First-principles data

## Co8N (Fm-3m)
PBEsol results
remark: without LO-TO splitting
highest phonon wavenumber at q = 0 (without LO–TO splitting): 608 cm^-1

## Au2SbSn (R-3m), ε_biax = -0.75% in the (11-20) plane
PBEsol results
remark: without LO-TO splitting
highest phonon wavenumber at q = 0 (without LO–TO splitting): 128 cm^-1

## TiGe (P213)
PET-OMAD-S (machine-learned potential) results
remark: without LO-TO splitting
highest phonon wavenumber at q = 0 (without LO–TO splitting): 290 cm^-1

## BrCa2H2I (P4mm), in the unit cell of Sr2H2BrI
r2SCAN+D3(BJ) results
remark: without LO-TO splitting
highest phonon wavenumber at q = 0 (without LO–TO splitting): 925 cm^-1

## ordered CdS0.4Te0.6 (I-4m2)
r2SCAN results
remark: without LO-TO splitting
highest phonon wavenumber at q = 0 (without LO–TO splitting): 255 cm^-1

## C2Ge3PbSi4 (Imm2)
HSE06 results
remark: without LO-TO splitting
highest phonon wavenumber at q = 0 (without LO–TO splitting): 869 cm^-1

## GaIn3N7Sc3 (R3m)
r2SCAN results
remark: without LO-TO splitting
highest phonon wavenumber at q = 0 (without LO–TO splitting): 657 cm^-1

## arsenopyrite (iron arsenic sulfide)
PBEsol results
remark: without LO-TO splitting
highest phonon wavenumber at q = 0 (without LO–TO splitting): 471 cm^-1

## CuHgNaSe4Sn (I-4)
r2SCAN results
remark: without LO-TO splitting
highest phonon wavenumber at q = 0 (without LO–TO splitting): 231 cm^-1

## Sr2Ru4Ge2AsP (Amm2), +1% biaxial strain in the (100) plane
r2SCAN results
remark: without LO-TO splitting
highest phonon wavenumber at q = 0 (without LO–TO splitting): 380 cm^-1

## YAlN2 (P3m1), -0.5% biaxial strain in the (10-10) plane
PBEsol results
remark: without LO-TO splitting
highest phonon wavenumber at q = 0 (without LO–TO splitting): 709 cm^-1

## ordered PbZnSe0.5S0.5Te (Pm)
PET-MAD-S 1.6 (machine-learned potential) results
remark: without LO-TO splitting
highest phonon wavenumber at q = 0 (without LO–TO splitting): 279 cm^-1